{"formula": "SnSi3", "sg": "P-4m2", "case": "+1.5% uniaxial strain along [110]", "xc": "PBE", "unit-cell parameter a [Å]": 4.083, "cell parameter along the c axis [Å]": 5.766, "ρ_calc [g/cm³]": 3.507, "average nearest-neighbor distance [Å]": 2.460, "minimum distance from Si to its nearest neighbors [Å]": 2.418, "distance from silicon to the furthest atom in its first coordination sphere [Å]": 2.586}
{"formula": "Co3Cu2", "sg": "P-3m1", "xc": "PBEsol", "magnetization M [Bohr magnetons per atom]": 0.9}
{"formula": "CuBiAsCl", "sg": "R3m", "case": "at 1 GPa", "xc": "PBE", "volume [Å³ per atom]": 28}
{"formula": "tetragonal HfVN2", "sg": "P4/mmm", "xc": "PET-OMat-S (machine-learned potential)", "remark": "not the ground state", "lowest zone-center optical phonon frequency (negative if imaginary) [1/cm]": 126.1}
{"formula": "LuVIn", "sg": "Fmm2", "xc": "PBEsol", "average DOS within approximately ±0.4 eV of the Fermi level [states/eV per atom]": 0.703, "largest local spin magnetic moment μ_spin [μ_B]": 2.083}
{"formula": "wurtzite magnesium telluride", "case": "under biaxial strain of +1.5% in the (0001) plane, other dimensions fixed", "xc": "PBE", "lowest zone-center optical phonon frequency (negative if imaginary) [1/cm]": 41.45}
{"formula": "hexagonal Nb4C3Hf", "sg": "P63/mmc", "case": "(0001) biaxial strain, ε = -3%", "xc": "PET-OMAD-S (machine-learned potential)", "ΔE vs. the undeformed cell [meV/atom]": 28.63, "average in-plane normal stress (+ tensile, − compressive) [GPa]": -11.84}
{"formula": "trigonal RuCoNiSi6", "sg": "P3m1", "case": "uniaxially strained by +1% along [1-100]", "xc": "PBEsol", "unit-cell parameter a [Å]": 3.846, "cell parameter along the c axis [Å]": 9.497, "ρ_calc [g/cm³]": 5.325, "average nearest-neighbor distance [Å]": 2.316, "minimum distance from Co to its nearest neighbors [Å]": 2.257, "distance from cobalt to the furthest atom in its first coordination sphere [Å]": 2.355}